* monoclinic PdPtS4 [P2/m]: HSE06+D3(BJ) (remark: doubtful) calculated band gap 0.27 eV
* monoclinic BiGe2InTe5 [Cm]: B1WC calculated band gap 0.79 eV
* zinc blende BP [F-43m], -2.4% strain along [001], no Poisson relaxation: TASK calculated band gap 1.02 eV; vs experiment: unstrained BP (zinc blende, F-43m): band gap 2.0 eV
* orthorhombic ordered Cd0.25Hg0.75S0.25Te0.75 [Amm2]: HISS calculated band gap 0.49 eV
* alpha-SnSe [Pnma], +1.6% uniaxial strain along [100]: SCAN calculated band gap 0.83 eV; vs experiment: unstrained SnSe (Pnma): band gap 0.86 eV (300 K, indirect)
* tetragonal ordered Sn0.25Si0.25Ge0.5 [P-4m2], biaxially strained by -2.25% in the (001) plane, cell otherwise fixed: GGA-PBEsol (remark: doubtful: the gap is so narrow that the bands may be crossed or inverted) calculated band gap 0.09 eV
* monoclinic CaPt2Y [C2]: r2SCAN+SOC calculated band gap 0.00 eV
* orthorhombic B4Ca2Co2Rh3 [Fmmm]: HSE calculated band gap 0.00 eV
* monoclinic Cd2O7P2 [C2/m]: r2SCANh calculated band gap 4.70 eV
* orthorhombic ordered Sn0.5Ge0.5O2 [P21212]: mBJ calculated band gap 3.18 eV
* rhombohedral CrF6Rb [R-3]: HSE calculated band gap 2.93 eV
* tetragonal Ag2GeHgTe4 [I-42m]: HISS calculated band gap 0.56 eV
* hexagonal BiIn [P63mc]: HSE12s calculated band gap 0.00 eV
* tetragonal AlSc2Zn [P4/mmm]: AM05 calculated band gap 0.00 eV
* monoclinic Se3Y2 [C2/c], lattice parameters set to Sc2Se3 values: HSE calculated band gap 1.25 eV
* triclinic AgBr12Ta2 [P-1]: HSE12 calculated band gap 0.00 eV